Computed values

Ca3Ni2Zn2Sb4 (P-3m1), aluminum atom occupying a zinc lattice site (AlZn), site fraction 1/6
functional: PBEsol
DOS near EF (about ±0.4 eV): 0.472 states/eV per atom

Al2C (P63/mmc), Hg substituting for Al, 1 in 36
functional: HSE06
DOS near EF (about ±0.4 eV): 0.075 states/eV per atom

YZnGa5 (P4/mmm), neutral zinc vacancy (VZn), supercell of 28 atoms
functional: HSE06
DOS near EF (about ±0.4 eV): 0.294 states/eV per atom

CaTi2IrO8 (Cmmm)
functional: OFR2
DOS near EF (about ±0.4 eV): 0.414 states/eV per atom

B2 iron monosilicide, nickel atom occupying an iron lattice site (NiFe), site fraction 1/16
functional: r²SCAN
remark: doubtful: the average over energy may be far from the value at the Fermi level itself, and can even change the other way
DOS near EF (about ±0.4 eV): 0.368 states/eV per atom

Y5SiSe5 (C2/m)
functional: r²SCAN
DOS near EF (about ±0.4 eV): 0.210 states/eV per atom

Hf3Fe2In (P4/mmm)
functional: AM05
DOS near EF (about ±0.4 eV): 0.689 states/eV per atom

Y4Rh3Au (P4/mmm), neutral Rh vacancy (site 1 of 2), 32-atom cell
functional: r²SCAN
DOS near EF (about ±0.4 eV): 0.572 states/eV per atom